First-principles data

crystal & space group & case & method & remark & defect formation enthalpy with the Fermi energy at midgap [eV] & ground-state defect charge for EF − EV = Eg/2 [e] & E_f(q = +1, EF = E_VBM) [eV] \\
\hline
tetragonal BaTiO3 & P4mm & Sc on Ba's site, with the pure elements as reservoirs & HSE & the perfect host is probably unstable at 0 K; a hybrid suits this metal reservoir poorly; not checked against measurements & -1.33 & 1 & -3.00 \\